At the r2SCAN level, an In atom (neighbours O at 2.07, 2.08, 2.09 and 2.15 Å; nearest metal Ga at 3.12 Å; 2.27 Å from the defect) at an O vacancy (charge +1; the missing O was bonded to 3 In; nearest metals In at 2.0 Å, In at 2.3 Å, In at 2.4 Å, Ga at 3.3 Å and Ga at 3.7 Å) in low-density amorphous structure of InGaZnO4 at 4.75 grams per cubic centimetre (remark: not checked against measurements; a learned potential made the glass; this method's Ga and In couplings were 30 to 70% too small in two measured radicals; the isotropic part lacks core polarization; this form is never the stable one in HSE06) shows an isotropic ¹¹⁵In HFCC of 539 MHz, a ¹¹⁵In A-tensor principal value (smallest by absolute value) of 510 MHz, a principal value of A(¹¹⁵In) with the second-largest magnitude of 516 MHz and an A_max(¹¹⁵In) (hyperfine principal value of largest magnitude) of 590 MHz.